Within r2SCAN+rVV10//rev-vdW-DF2, the decomposition of surface-bound MoCl$_{5}$ to surface-bound MoCl$_{4}$ and Cl on Mo(321) with 7.2 coadsorbed CO per nm² (surface cell area 1.11 nm²) (remark: the same calculation in rev-vdW-DF2 missed its lab check on clean surfaces' barriers; the layer rearranges into a higher form than its reference, and a lower one may exist; the clean surface's value is doubtful) is found to have a ΔE$_{a}$,app (covered − clean), with gas-phase reference states of 3.16 eV.